* Ba2ZrPbO6 (Fm-3m, #225): RPA@r²SCAN (remark: doubtful: the cell and its end members may not have kept one structure) mixing energy relative to BaZrO3 and BaPbO3 in the Pm-3m structure -21.15 meV atom⁻¹